DFT results

a-Si₀.₆Nd₀.₄O₁.₈/4H-SiC
functional: r2SCAN with hybrid band edges
remark: a learned potential made the glass; 4f levels left out
hole barrier: 2.14 eV

LiCl(100) [Fm-3m]/Li₃NbO₄(100) [I-43m] junction
functional: r2SCAN+rVV10
work of separation: 0.386 J/m²
shortest distance across: 2.02 Å
interface dipole: 0.471 eV

tetragonal ZrMoAl₆ in P4/mmm, partner: Al(001), face: (0 0 1)
functional: r2SCAN+rVV10
work of adhesion to Al(001) by r2SCAN+rVV10: 3.61 J/m²

Ti(0001) on top of rhombohedral trifluoride-structured AlF₃(01−12)
functional: r2SCAN+rVV10
spacing: 1.33 Å

Fm-3m Au(100) on Fd-3m ZnGa2O4(110), fit 4
functional: r2SCAN+rVV10
remark: this method failed a lab check: work of separation
work of separation: 0.982 J/m²

I4/mmm ZrAl3(001) on Pm-3m BaSnO3(110), fit 2
functional: r2SCAN+rVV10
shortest distance across: 1.93 Å
interface dipole: -0.514 eV

LaRh(010) [Cmcm]/MgO(100) [Fm-3m] junction
functional: r2SCAN+rVV10
shortest distance across: 2.76 Å
interface dipole: 0.804 eV

Au(100) [Fm-3m]/Ta₂B(001) [I4/mcm] junction
functional: r2SCAN+rVV10
work of separation: 4.36 J/m²
shortest distance across: 2.75 Å
contact potential: 0.115 eV

NaCl(100) [Fm-3m]/GaSe(0001) [P-6m2] junction
functional: r2SCAN+rVV10
work of separation: 0.187 J/m²
shortest distance across: 3.49 Å
interface dipole: -0.0831 eV

Sr3Cd2Sb2F4 in I4/mmm
functional: r2SCAN+rVV10
bulk modulus: 55 GPa

La₂BiO₂(101) [I4/mmm]/ZnS(100) [F-43m] junction, lattice match 2
functional: r2SCAN+rVV10
shortest distance across: 1.97 Å
interface dipole: -3.50 eV

trigonal TiTa₂VC₂ in P3m1
functional: r2SCAN meta-GGA
density: 10.42 g/cm³
energy above competing phases: 94 meV/atom
cohesive energy: 7.38 eV/atom
states at Fermi level: 0.52 per eV per atom

P-3m1 MgCl2(0001) on P3121 Te(10-10)
functional: r2SCAN+rVV10 with HSE06 band edges
valence offset (film less substrate): -4.27 eV
conduction offset (film less substrate): 2.32 eV

Ag₂O₃(010) [Fdd2]/Bi₄Ge₃O₁₂(100) [I-43d] heterointerface
functional: r2SCAN+rVV10 with HSE06 band edges
valence offset (film less substrate): 0.227 eV
conduction offset (film less substrate): -2.65 eV

Fm-3m SrO(100) on Pmc21 AlInN2(010) [wurtzite (10-10)]
functional: r2SCAN+rVV10 with HSE06 band edges
valence offset (film less substrate): -1.11 eV
conduction offset (film less substrate): 1.15 eV

NaCl(110) [Fm-3m]/CsPbBr₃(010) [Pnma] junction, lattice match 2
functional: r2SCAN+rVV10
work of separation: 0.419 J/m²
shortest distance across: 2.71 Å
interface dipole: -0.580 eV